Simulation summary

Li6O2ClBr (P4/mmm), -1% biaxial strain in the (001) plane / GGA-PBEsol (remark: without LO-TO splitting) / highest phonon wavenumber at q = 0 (without LO–TO splitting): 554 cm^-1
V4CuCaO12 (P-1), -1.5% biaxial strain in the (001) plane / GGA-PBE / largest local magnetic moment (spin contribution): 0.587 μB / ΔE vs. the undeformed cell: 1.817 meV/atom / mean in-plane normal stress in the tension-positive convention: -1.080 GPa
PdNi (R-3m), on the lattice of NiFe / LDA / density of states N(E) averaged over approximately E_F ± 0.2 eV: 1.542 states/eV per atom / average Fermi velocity: 2.978 10⁵ m/s / DOS spin polarization near E_F: -52.10 % / largest local magnetic moment (spin contribution): 0.670 μB
thortveitite-type In2Ge2O7 (C2/m) / GLLB-SC / theoretical VBM–CBM gap: 4.34 eV; vs measured: band gap 4.43 eV
Al6MoNb (P-6m2) / GGA-PBE / theoretical VBM–CBM gap: 0.00 eV
Rh6MoW (P-6m2) / r²SCAN / atomic volume: 14.2 Å³/atom
ReWS4, two-dimensional crystal, -2% uniaxial strain in its plane, at right angles to a shortest lattice vector / PBE+rVV10L / density of states N(E) averaged over approximately E_F ± 0.2 eV: 0.494 states/eV per atom
Pt2Fe9Ge (Cmmm) / GGA-PBE / cell length a: 5.216 Å / lattice parameter b: 15.73 Å / cell length c: 3.702 Å / ρ_calc: 10.55 g/cm3 / mean nearest-neighbour (NN) spacing: 2.576 Å / shortest Pt–neighbor distance in the first coordination shell: 2.608 Å
InZnBiS4 (I-4), at 0.5 GPa / GGA-PBE / theoretical VBM–CBM gap: 1.40 eV
Mn2V (P-3m1) / GGA-PBEsol / atomic volume: 11.3 Å³/atom
CuMnO2 (C2/m), +5.4% shear strain between [001] and [010] / GGA-PBEsol (remark: not the ground state) / mean nearest-neighbour (NN) spacing: 1.848 Å / shortest O–neighbor distance in the first coordination shell: 1.824 Å / longest O bond length in the first coordination shell: 1.940 Å
Sc2Sb2Se3Te3 (Cm), at 4.5 GPa / PBE+D3(BJ) / hole effective mass (harmonic mean over directions): 0.636 m0
GaInSb2 (P3m1) / GGA-PBE / incompressibility: 39 GPa
SnGeSi (C2/m), +0.5% biaxial strain in the (001) plane / LDA / atomic volume: 24.4 Å³/atom
hexagonal WN (P-6m2), at 4 GPa / GGA-PBEsol / density of states N(E) averaged over approximately E_F ± 0.2 eV: 0.481 states/eV per atom / average Fermi velocity: 7.462 10⁵ m/s
MoNbSe4 (P-6m2) / PBE+D3(BJ) / c-axis resistivity–mean free path product: 177.4 10⁻¹⁶ Ω m²